{"formula": "InAu4La", "sg": "F-43m", "xc": "DFT-HSE06", "E_form [eV/atom]": -0.53}
{"formula": "PbGaTi4", "sg": "P-6m2", "xc": "LAK", "remark": "doubtful: it includes the strain energy of another functional's geometry", "E_form [eV/atom]": -0.13}
{"formula": "SnIn2AgAu2", "sg": "P-4m2", "xc": "PET-OMAD-S (machine-learned potential)", "E_form [eV/atom]": -0.14}
{"formula": "In12Mn", "sg": "Im-3", "xc": "DFT-HSE06", "remark": "doubtful", "E_form [eV/atom]": 0.01}
{"formula": "ScYF6", "sg": "Fm-3m", "xc": "DFT (LDA)", "E_form [eV/atom]": -4.23}
{"formula": "AuNi3Ca2", "sg": "R-3m", "xc": "AM05", "E_form [eV/atom]": -0.28}
{"formula": "SnZr6Mg", "sg": "P-6m2", "xc": "PET-OMAD-S (machine-learned potential)", "E_form [eV/atom]": -0.21}
{"formula": "CSi3Ge4", "sg": "R3m", "xc": "DFT-PBEsol", "E_form [eV/atom]": 0.32}
{"formula": "SnCdPbMgTe4", "sg": "P2/m", "xc": "DFT-r2SCAN", "E_form [eV/atom]": -0.52}
{"formula": "Cu4ScY3", "sg": "P4/mmm", "xc": "DFT (LDA)", "remark": "doubtful: it includes the strain energy of another functional's geometry", "E_form [eV/atom]": -0.21}
{"formula": "ordered Si0.1Ge0.9", "sg": "I-4m2", "xc": "vdW-DF-cx", "E_form [eV/atom]": 0.01}
{"formula": "AlGa2ZnIr2Ti3", "sg": "Amm2", "xc": "SevenNet-0 (machine-learned potential)", "E_form [eV/atom]": -0.67}
{"formula": "AlNiZr", "sg": "P6_3/mmc", "xc": "DFT-PBEsol", "E_form [eV/atom]": -0.57}
{"formula": "IrBa2H5", "sg": "I4mm", "xc": "DFT-PBEsol", "E_form [eV/atom]": -0.60}
{"formula": "NbHfSc2Ge2", "sg": "P-4m2", "xc": "MACE-MPA-0 (machine-learned potential)", "E_form [eV/atom]": -0.65}
{"formula": "In6N2PAs3", "sg": "P3m1", "xc": "DFT-r2SCAN", "E_form [eV/atom]": -0.09}